DFT results

O_i near the a-La2O3/a-SiO2 interface, 3.2 Å into the amorphous La2O3 from interface 1, bonded to 4 La + 1 O at charge +2, bonded to 4 La at charge -2 by hybrid DFT (HSE06) (remark: one site in one model; a metastable level; includes a wider rearrangement of the stack; the defect moves or rebonds away from this site; not converged with the cell's size; its depth differs with its charge; this method missed its lab check; includes rebonding) -> energy of the vertical -1 → 0 charge transition level measured from the valence band edge of amorphous La2O3 -0.22 eV, E_relax after vertical transition (-1 → 0) 2.23 eV, ΔQ (0/-1) 32.1 amu^½ Å
near-interface oxygen vacancy in a-La2O3/a-HfO2, 3.2 Å into the amorphous HfO2 from interface 1, at a site bonded to 4 Hf by hybrid DFT (HSE06) (remark: one site in one model; a metastable level; this method missed its lab check) -> energy of the vertical +1 → 0 charge transition level measured from the valence band edge of amorphous La2O3 4.32 eV, E_relax after vertical transition (+1 → 0) 0.97 eV, energy of the vertical 0 → +1 charge transition level measured from the valence band edge of amorphous La2O3 2.26 eV, E_relax after vertical transition (0 → +1) 1.09 eV, ΔQ (+1/0) 4.3 amu^½ Å